DFT results

SCAN run on HfTi4MoSi4 (P4/m) (remark: doubtful: it includes the strain energy of another functional's geometry) finished: mixing energy relative to Hf5MoSi4 and Ti5MoSi4 in the P4/m structure = 27.05 meV atom⁻¹